{"compound": "gaseous SrMe", "system": "name: methylstrontium", "method": "ωB97M-V without VV10//ωB97X-D3(BJ)", "electric dipole moment [D]": 2.88}
{"compound": "InGaZnO4 (IGZO)", "space_group": "P2/m, No. 10", "system": "Al on the Zn site neighboring an O interstitial, Ga and Zn ordered in rows, charge +1, on the O site with 2 Ga at 1.89 to 1.90 Å and 2 Zn at 1.99 to 2.34 Å, atom: Ga with 4 O at 1.83 to 1.87 Å, 1.9 Å from the defect", "method": "PBEsol ΔSCF on r2SCAN geometries", "remark": "such values missed their lab check, which had only other elements", "E_B(Ga 2p) − E_B(Ga 2p, perfect crystal) [eV]": 0.61}
{"compound": "amorphous Ga-Zn-O with Ga:Zn = 1:5", "system": "O atom (bonded to 1 Ga and 3 Zn at 1.88 to 2.04 Å), quenched sample no. 1, free of defects", "method": "r2SCAN with semicore states", "remark": "such values missed their lab check; a learned potential made the glass", "oxygen-17 quadrupolar coupling C_Q [MHz]": 3.01}
{"compound": "WSi2 (tungsten disilicide)", "space_group": "I4/mmm, No. 139", "system": "freestanding 1.82-nm-thick (110)-oriented thin film, [1-1-1] transport, 8 ML slab, 300 K", "method": "PBEsol on rescaled r2SCAN geometries", "remark": "not checked against measurements", "conductance per unit width in the ballistic limit (Fermi energy shifted by -0.2 eV) [G₀/nm]": 10.2, "conductance per unit width in the ballistic limit (Fermi energy shifted by -0.1 eV) [G₀/nm]": 9.51, "conductance per unit width in the ballistic limit (Fermi energy shifted by +0.1 eV) [G₀/nm]": 8.04, "conductance per unit width in the ballistic limit (Fermi energy shifted by +0.2 eV) [G₀/nm]": 7.01}
{"compound": "half-Heusler MgAuSn", "method": "r2SCAN meta-GGA", "remark": "not checked against measurements", "square of the Drude plasma energy, (ħω_p)² [eV²]": 46.1}
{"compound": "SiI3OC(CH3)(CHC(CH3)(O)) on CoSi2(110) terminated by both Co and Si", "method": "detailed balance with unit sticking on rev-vdW-DF2", "remark": "this method missed its lab check on binding energies; a lower, chelated state may have been missed", "log10 of the rate constant for desorption in s⁻¹ at 200 °C": -2.1, "log10 of the rate constant for desorption in s⁻¹ at 300 °C": 1.8, "log10 of the rate constant for desorption in s⁻¹ at 400 °C": 4.6}
{"compound": "alpha-quartz SiO2", "space_group": "P3221", "system": "interstitial O, charge +1, spin 1/2, about C1 symmetry, nucleus: O with 1 O at 1.31 Å and 1 Si at 1.77 Å, part of the defect, 1.31 Å from the atom with the most spin", "method": "HSE06 hybrid DFT", "p contribution to the site's PAW-sphere spin magnetisation [electrons]": 0.398}
{"compound": "HfSiO4", "space_group": "I41/amd", "system": "vacancy of Si, charge -3, spin 1/2, about Cs symmetry, nucleus: Hf with 8 O at 2.05 to 2.26 Å, 2.05 Å from the atom with the most spin", "method": "HSE06 hybrid DFT", "remark": "this charge is never the stable one; the isotropic part lacks core polarization", "¹⁷⁷Hf HFC principal value A_ii (lowest in magnitude) [MHz]": -3.94, "¹⁷⁷Hf principal hyperfine coupling constant (middle by magnitude) [MHz]": -11.4, "¹⁷⁷Hf principal hyperfine coupling constant (largest in magnitude) [MHz]": -11.7}
{"compound": "B in place of one Ti atom in the top plane of the Si/Ti-terminated C54-TiSi2(131) surface", "system": "lattice constants ordered a < b < c, boron displaced from the site upon relaxation", "method": "BEEF-vdW on rescaled rev-vdW-DF2 geometries", "remark": "the same calculation in rev-vdW-DF2 missed its lab check on pure metals; metastable, as the impurity lies lower away from the site; reference state: metastable, as the impurity lies lower away from the site", "segregation energy E_seg with respect to the same type of site at a depth of 4.6 Å (negative if this site is favoured) [eV]": -2.16}
{"compound": "metathesis reaction TiI4 + SiH2Cl2 → TiHI3 + SiHCl2I in the gas phase", "method": "ωB97X-D3(BJ)", "first reactant's reacting Ti–I bond length [angstrom]": 2.49, "Mayer bond index for the Ti-I bond that reacts in the first reactant": 1.33, "Hirshfeld partial charge on the Ti atom of the first reactant [e]": 0.17, "bond distance d(Si–H) (reactant 2, reacting bond) [angstrom]": 1.47, "Mayer bond index for the Si-H bond that reacts in the second reactant": 0.94, "Hirshfeld charge at the Si center of the second reactant [e]": 0.35}
{"compound": "diamond-cubic germanium", "space_group": "Fd-3m, No. 227", "system": "Sn substitutional neighboring interstitial H, at the measured lattice, charge -1, atom: Ge with 1 H at 1.66 Å, 3 Ge at 2.43 Å and 1 Sn at 2.81 Å, 1.7 Å from the defect", "method": "r2SCAN ΔSCF", "remark": "such values missed their lab check; one k-point can split like atoms by about 0.3 eV", "E_B(Ge 2p) − E_B(Ge 2p, perfect crystal) [eV]": -0.50, "initial-state contribution to the Ge 2p core-level shift relative to the perfect crystal [eV]": -0.53, "final-state contribution to the Ge 2p core-level shift relative to the perfect crystal [eV]": 0.03}
{"compound": "Si-N bond breaking by acid hydrolysis (H3O⁺ in water, Si3N4 cluster model Si(NH2)2F-NHSiH3)", "system": "associative pathway, 3 additional explicit waters, etchant concentration 1 mol/L", "method": "r2SCAN-D4/SMD//B3LYP-D4", "remark": "this method missed its lab check; in ωB97M-V/SMD it lies below a neighboring minimum, so is no barrier from that side", "free energy at 25 °C of the third activated complex (2 hydrogen transfers) with the separated reactants taken as zero [kJ mol⁻¹]": -33.1}
{"compound": "reaction Ru(acac)* + O* → Ru* + CH3C(O)2CHC(CH3)O* on Ru(10-15)", "system": "acac: acetylacetonate", "method": "RPBE//rev-vdW-DF2", "remark": "this method puts whole depositions too far uphill", "energy of reaction with all species adsorbed separately [eV]": 1.33}
{"compound": "KRh2As2", "space_group": "I4/mmm, No. 139", "system": "DFT-r2SCAN optimised crystal structure", "method": "LAK + Boltzmann transport with a constant relaxation time", "remark": "the same calculation in r2SCAN missed its lab check on Hall coefficients for a constant mean free path; so anisotropic that a polycrystal's value can lie far from the mean", "ordinary Hall coefficient R_0 at 295 K in a weak field parallel to a (negative for electron-like carriers) [×10⁻¹⁰ m³/C]": -1.71, "initial slope dρ_H/dB of the ordinary Hall resistivity at 295 K for B ∥ c (negative if electron-like) [×10⁻¹⁰ m³/C]": -5.79, "orientationally averaged weak-field ordinary Hall coefficient at 295 K [×10⁻¹⁰ m³/C]": -3.07}
{"compound": "intermediate of the gas-phase ligand exchange Ir(CH2CHCHCH2)Cp + AlH3 → IrH(CH2CHCHCH2) + AlH2Cp", "system": "singlet, with both the reactant and the product bonds", "method": "ωB97X-D3(BJ)", "entropy with respect to the infinitely separated reactants (298 K, 1 bar) [J/(mol K)]": -157.6, "r(Ir–Al) for the extra bond linking the two reactants [angstrom]": 2.39, "Mayer bond order (MBO) of the additional Ir–Al bond linking the reactants": 0.60, "r(Ir–H) for the extra bond linking the two reactants [angstrom]": 1.72, "Mayer bond order (MBO) of the additional Ir–H bond linking the reactants": 0.46, "q_Hirshfeld (first reactant fragment) [e]": -0.10}
{"compound": "CuAl2 (copper dialuminide)", "space_group": "I4/mcm, No. 140", "system": "off-center substitutional H at the Cu site", "method": "DFT (PBEsol)", "remark": "not checked against measurements", "formation energy relative to the most stable H site in the extreme Cu-rich limit, where a native defect has zero formation energy [eV]": 1.32, "formation energy relative to the most stable H site in the extreme Al-rich limit, where a native defect has zero formation energy [eV]": 0.44, "relative formation energy of H (most stable site = 0) at chemical potentials midway between the two limits [eV]": 0.88}
{"compound": "non-crystalline Si4O5N2", "system": "one Xe atom, most stable site in a single supercell, center 2.12 Å from the nearest unperturbed host atom, shortest guest–host distance d(Xe–O) = 3.06 Å", "method": "r2SCAN on r2SCAN+rVV10 geometries", "remark": "not checked against measurements; a learned potential made the glass; bonds of the glass change", "incorporation energy relative to the isolated gas species (negative if bound) [eV]": 0.70}
{"compound": "gaseous ZnMe(OCH2CF3)", "system": "name: methyl(2,2,2-trifluoroethoxo)zinc", "method": "B2GP-PLYP-D3(BJ)//ωB97X-D3(BJ)", "remark": "not checked against measurements", "ionization energy without geometry relaxation [eV]": 10.23, "AIE [eV]": 9.74, "adiabatic electron affinity (AEA) [eV]": 0.13, "vertical photodetachment energy of the anion [eV]": 1.19}
{"compound": "dissociation of adsorbed CF4 into adsorbed CF3 and F on Ir(211)", "method": "r2SCAN+rVV10//rev-vdW-DF2", "remark": "the same calculation in rev-vdW-DF2 missed its lab check; the barrier may be too low, as DFT didn't follow the whole path", "E_a from the adsorbed reactant [eV]": 1.62, "apparent activation energy relative to the gas-phase reactant [eV]": 1.34}
{"compound": "a-In–Ga–Zn–O with cation ratio In:Ga:Zn = 3:2:1", "system": "O atom (bonded to 1 In and 2 Ga; 2.69 Å from the defect) at an O vacancy (charge 0; the missing O was bonded to 2 In and 1 Ga; nearest metals In at 1.7 Å, In at 1.8 Å, Ga at 2.4 Å, In at 3.0 Å and Ga at 3.4 Å)", "method": "r2SCAN meta-GGA", "remark": "such values missed their lab check; a learned potential made the glass", "oxygen-17 quadrupolar coupling C_Q [MHz]": 5.35, "electric field gradient asymmetry parameter": 0.67}
{"compound": "the aqueous cleavage of the Si-N bond of Si(NH2)3-NHSiH3 (a cluster model of silicon nitride) by NH3", "system": "3 further explicit waters, etchant at 1 mol/L, associative path", "method": "PBE0-D3(BJ)/SMD//B3LYP-D4", "remark": "this method missed its lab check; in ωB97M-V/SMD it lies below a neighboring minimum, so is no barrier from that side", "Gibbs free energy change from the isolated reactants to the second transition state (hydrogen transfer) at 25 °C [kJ mol⁻¹]": 83.9}
{"compound": "free-standing (011) slab of polar orthorhombic (Pca21) HfO2 with 8 cation layers", "system": "polar along c, each face carrying 1 HF per 37 Å² surface cell", "method": "one-shot HSE06 on r2SCAN+rVV10 orbitals and geometries", "remark": "not checked against measurements", "bulk energy of the parent phase with respect to monoclinic P21/c bulk [meV per cation]": 71.9}
{"compound": "initially bare bixbyite-type In2O3(111) after O → 2 F exchange at 5.1 O sites per nm²", "system": "reaction O(surface) + F2(g) → 2 F(surface) + 1/2 O2(g), surface unit cell of 1.78 nm²", "method": "r2SCAN+rVV10", "remark": "not checked against measurements; a rebuilt layer, which a real surface needn't reach", "mean energy of reaction for building up this coverage from zero [eV]": -4.89}
{"compound": "the gas-phase ligand exchange GeCl4 + SiH(CH3)3 → GeHCl3 + SiCl(CH3)3", "method": "transition-state theory with Eckart tunneling on PBE0-D3(BJ)//ωB97X-D3(BJ)", "remark": "not checked against measurements", "log₁₀ of the second-order rate constant (cm³ molecule⁻¹ s⁻¹) in the infinite-pressure limit at 100 °C": -32.8, "log₁₀ of the second-order rate constant (cm³ molecule⁻¹ s⁻¹) in the infinite-pressure limit at 200 °C": -28.9, "log₁₀ of the second-order rate constant (cm³ molecule⁻¹ s⁻¹) in the infinite-pressure limit at 300 °C": -26.3, "log₁₀ of the second-order rate constant (cm³ molecule⁻¹ s⁻¹) in the infinite-pressure limit at 400 °C": -24.5}
{"compound": "HF on O/Mo(110) at an O precoverage of 8.0 atoms/nm²", "system": "1.12 nm² surface supercell", "method": "r2SCAN+rVV10//rev-vdW-DF2", "remark": "the same calculation in rev-vdW-DF2 missed its lab check on clean surfaces", "E_ads (negative if bound) [eV]": -0.53, "shift in adsorption energy vs. the clean surface (positive if weaker) [eV]": -0.12}
{"compound": "single N-for-O substitution in amorphous-phase Ga2O3", "system": "charge +1, as N bonded to an O, with O bonded to Ga at 1.84 Å, Ga at 1.92 Å, and N bonded to Ga at 1.90 Å, Ga at 1.91 Å", "method": "r2SCAN meta-GGA", "remark": "a learned potential made the glass", "bond length d(O-N) [angstrom]": 1.534, "highest harmonic frequency from a partial Hessian of the defect atoms only [cm-1]": 797, "Bader effective charge of that O [e]": -0.95, "Bader effective charge of that N [e]": -0.88}
{"compound": "a-In–Ga–Zn–O with cation ratio In:Ga:Zn = 4:2:3", "system": "Zn atom (neighbours O at 1.91, 1.99, 2.00 and 2.03 Å; nearest metal Zn at 2.76 Å; 2.0 Å from the defect) at an O vacancy (charge +2; the missing O was bonded to 2 In, 1 Ga and 1 Zn; nearest metals Zn at 2.0 Å, In at 2.3 Å, In at 2.4 Å, Ga at 2.5 Å and Ga at 2.7 Å)", "method": "LAK ΔSCF on r2SCAN geometries", "remark": "not checked against measurements; a learned potential made the glass; without the cell's charged background, about 0.2 eV higher per unit of positive charge", "zinc 2p core-level binding energy minus its mean value in the film without defects [eV]": 0.47}
{"compound": "amorphous In-Ga-Zn oxide (In:Ga:Zn = 1:1:4)", "system": "O atom (bonded to 1 Ga and 3 Zn; 3.63 Å from the defect) at interstitial H (charge +1; as a hydroxyl; nearest metals Zn at 2.5 Å, Zn at 2.5 Å, Zn at 2.6 Å, Zn at 2.7 Å and Ga at 3.2 Å)", "method": "r2SCAN meta-GGA", "remark": "not checked against measurements; a learned potential made the glass; without the cell's charged background, about 0.2 eV higher per unit of positive charge; with the core hole its sign may differ", "O 1s BE shift (initial state only) vs. mean O BE of the defect-free film [eV]": 0.54, "initial-state O 1s core-level binding energy shift relative to the same atom in the defect-free structure [eV]": 0.12}
{"compound": "the reaction CH3N* → CH3* + N* on Co/Si-terminated CoSi(100)", "method": "rev-vdW-DF2", "d_TS(C-N), breaking bond [angstrom]": 2.00, "ν_imag of the transition state (magnitude, slab frozen) [cm-1]": 562, "net atomic Bader charges summed over the adsorbate in the transition state [e]": -1.61, "ΔE_ZPE‡ for the forward reaction [eV]": -0.11}
{"compound": "surface reaction Al(C2H5)3* + IrCl(CO)3* ⟶ Al(C2H5)3Cl* + Ir(CO)3* on the Al/Ir-terminated IrAl(110) slab", "method": "harmonic transition-state theory on rev-vdW-DF2", "remark": "this method missed its lab check on barriers; a bond is so stretched that an adsorbate may be little more than its pieces; the barrier may be far too high, as the path may not begin at the reactant's lowest pose; no saddle was found on the path", "log10 k_fwd (s⁻¹ per site, unit coverages) at 200 °C": 7.1, "log10 k_fwd (s⁻¹ per site, unit coverages) at 300 °C": 8.1, "log10 k_fwd (s⁻¹ per site, unit coverages) at 400 °C": 8.8, "lg(k_rev/s⁻¹) at 300 °C, site-normalised, unit coverages": 5.8}
{"compound": "gas-phase dissociative ionization e⁻ + GaCl2(OMe) → GaCl2⁺ + OCH3 + 2 e⁻", "method": "r2SCAN-D4//ωB97X-D3(BJ)", "remark": "not checked against measurements", "0 K thermochemical limit for the reaction [eV]": 11.67}
{"compound": "an O vacancy with added SH near the interface of amorphous Al2O3 on amorphous InGaZnO4", "system": "0.6 Å into the amorphous Al2O3 from interface 1", "method": "HSE06 hybrid DFT", "remark": "one site in one model; a lower structure may be missing; the passivant doesn't stay bonded at the defect; not checked against measurements", "BE relative to a free SH radical (positive = bound), charge state +2 initial and final [eV]": -0.78, "SH binding energy E_b (vs. free radical, positive = bound, E_F at a-InGaZnO4 midgap) [eV]": 0.51}